Compound & Space group & Method & Result \\
\hline
KV2S2O & P4/mmm & PBEsol & magnetic moment per atom 0.00 μB per atom \\
C12H4I4Se2S4 & P-1 & HSE06+D3(BJ) & calculated min. direct gap 0.275 eV \\